Computed values

RPBE run on Ar impurity at the Σ5 (310)[001] symmetric tilt grain boundary in face-centered cubic Cu, one solute per 0.81 nm² of boundary area (remark: the same calculation in r2SCAN missed its lab check) finished: segregation energy from a substitutional site in bulk Cu (negative if bound) (most stable site) = -1.54 eV
r2SCAN run on lanthanum at the coincidence-lattice interface of copper (111) with the nitrogen-terminated (111) face of TiN, solute in place of Cu, 0.8 Å away from the interface plane, areal density one solute per 0.66 nm², 4:3 cell matching, rotation angle 30°, TiN in-plane strains of -2.4% and -2.4% (remark: not checked against measurements; an idealized interface, with no sites tried inside the TiN; may depend strongly on the coverage; the two sides sheared, so it depends on the coverage) finished: segregation energy from a substitutional site in bulk Cu (negative if bound) = -1.94 eV
r2SCAN run on Cl at the coincidence interface of Cu(111) with Mo(110), one solute atom per 1.11 nm², matched at 10:8 surface cells, rotated by 5.3°, Mo strained by 0.3% and -1.7% (remark: not checked against measurements; an idealized interface, with no sites tried inside the Mo) finished: segregation energy from a substitutional site in bulk Cu (negative if bound) (most stable site) = -0.46 eV
r2SCAN+rVV10 run on In at the coherent Cu(111)/bilayer h-BN interface, most compressed Cu site, solute density 1/0.66 nm⁻², coincidence cell 1:1, twist 0°, ε(BN) = 0.7%, 0.7% (remark: not checked against measurements; an idealized interface, with no sites tried inside the BN) finished: segregation energy from a substitutional site in bulk Cu (negative if bound) = 0.10 eV
r2SCAN+rVV10 run on Mn at the coincidence interface of Cu(111) with two sheets of 2H-MoS2, substituting for Cu 1.1 Å from the interface plane, one solute atom per 1.04 nm², matched at 19:12 surface cells, rotated by 6.6°, MoS2 strained by -0.2% and -0.2% (remark: not checked against measurements; an idealized interface, with no sites tried inside the MoS2) finished: segregation energy from a substitutional site in bulk Cu (negative if bound) = 0.03 eV
r2SCAN run on Si at the Cu(111)/Ti(0001) coincidence interface, substitution at the most open Cu site, coverage one solute per 0.66 nm², 4:3 surface-cell coincidence, twist 30°, Ti strained -0.6%/-0.6% (remark: not checked against measurements; an idealized interface, with no sites tried inside the Ti) finished: segregation energy from a substitutional site in bulk Cu (negative if bound) = -0.23 eV
r2SCAN run on Cl at the coincidence interface of Cu(111) with W(110), one solute atom per 1.11 nm², matched at 10:8 surface cells, rotated by 5.3°, W strained by -0.3% and -2.3% (remark: not checked against measurements; an idealized interface, with no sites tried inside the W) finished: segregation energy from a substitutional site in bulk Cu (negative if bound) (most stable site) = -0.20 eV
r2SCAN run on Sc at the Cu/β-Si₃N₄ coincidence phase boundary, (111) plane of Cu against (0001) plane of β-Si₃N₄, most compressed Cu site, solute density 1/0.50 nm⁻², coincidence cell 9:1, twist 0°, ε(Si₃N₄) = -0.3%, -0.3% (remark: not checked against measurements; an idealized interface, with no sites tried inside the Si3N4) finished: segregation energy from a substitutional site in bulk Cu (negative if bound) = 0.27 eV
r2SCAN run on La at the coincidence interface of Cu(111) with Ru(0001), one solute atom per 0.72 nm², matched at 13:12 surface cells, rotated by 16.1°, Ru strained by -2.7% and -2.7% (remark: not checked against measurements; an idealized interface, with no sites tried inside the Ru) finished: segregation energy from a substitutional site in bulk Cu (negative if bound) (most stable site) = -1.19 eV
r2SCAN run on Y at the coincidence interface of Cu(111) with bcc Ta(110), solute coverage 1 atom per 0.78 nm², 14:10 coincidence cell, 10.2° rotation, Ta strained 3.1% and -2.7% (remark: not checked against measurements; an idealized interface, with no sites tried inside the Ta) finished: segregation energy from a substitutional site in bulk Cu (negative if bound) (most stable site) = -0.52 eV
r2SCAN run on F at the coincidence interface of Cu(111) with Ta-terminated trigonal Ta2N(0001), substituting for Cu 0.2 Å from the interface plane, one solute atom per 0.72 nm², matched at 13:9 surface cells, rotated by 13.9°, Ta2N strained by -1.2% and -1.2% (remark: not checked against measurements; an idealized interface, with no sites tried inside the Ta2N; the solute relaxes over 1 Å off that site) finished: segregation energy from a substitutional site in bulk Cu (negative if bound) = -0.47 eV
r2SCAN run on Zn at the coincidence interface of Cu(111) with N-terminated wurtzite AlN(000-1), substituting on the most open Cu site, one solute atom per 0.72 nm², matched at 13:9 surface cells, rotated by 13.9°, AlN strained by -2.2% and -2.2% (remark: not checked against measurements; an idealized interface, with no sites tried inside the AlN; the cell's two interfaces act on each other across the thin layer) finished: segregation energy from a substitutional site in bulk Cu (negative if bound) = -0.54 eV